1. rhombohedral SrNi<sub>4</sub>Sb<sub>2</sub> [#166]: r²SCAN 4d-projected local density of states at the Fermi level per eV per strontium atom 0.18, 3d-projected local density of states at the Fermi level per eV per nickel atom 0.66, 5s-projected local density of states at the Fermi level per eV per antimony atom 0.019, 5p-projected local density of states at the Fermi level per eV per antimony atom 0.26